1. Na2SrMgBi2 [P-4m2, no. 115]: PBEsol lowest Γ-point phonon frequency excluding acoustic modes (imaginary reported as negative) 30.02 cm-1
2. Mg3Pb4S7 [R-3m, no. 166], uniaxial strain ε = +1.5% along [0001]: PBEsol lowest Γ-point phonon frequency excluding acoustic modes (imaginary reported as negative) 31.29 cm-1
3. Sr6Ca2N4Se [R3m, no. 160], +1.6% (0001) biaxial strain, out-of-plane dimension fixed: r2SCAN lowest Γ-point phonon frequency excluding acoustic modes (imaginary reported as negative) 61.90 cm-1
4. ordered Ga0.5Al0.5P [P-4m2, no. 115], biaxially strained by -0.8% in the (110) plane: PBEsol lowest Γ-point phonon frequency excluding acoustic modes (imaginary reported as negative) 90.08 cm-1, lattice thermal conductivity at 300 K, averaged over x, y and z 39.81 W/mK, phonon thermal conductivity κph in the plane normal to c at 300 K 44.70 W/mK, c-axis lattice thermal conductivity at 300 K 30.02 W/mK, average lattice thermal conductivity of the isotopically pure crystal at 300 K 40.87 W/mK
5. Y5Mg [P-6m2, no. 187]: PBEsol lowest Γ-point phonon frequency excluding acoustic modes (imaginary reported as negative) 36.47 cm-1
6. C5P4 [R3c, no. 161], at 0.5 GPa: rVV10 lowest Γ-point phonon frequency excluding acoustic modes (imaginary reported as negative) 37.28 cm-1
7. Hf2Ta3Pt [R-3m], on the lattice of Hf2V3Pt: r2SCAN lowest Γ-point phonon frequency excluding acoustic modes (imaginary reported as negative) 101.5 cm-1
8. LuCoC2 [Amm2, no. 38], under +1.5% shear between [001] and [010]: HSE06 lowest Γ-point phonon frequency excluding acoustic modes (imaginary reported as negative) 163.8 cm-1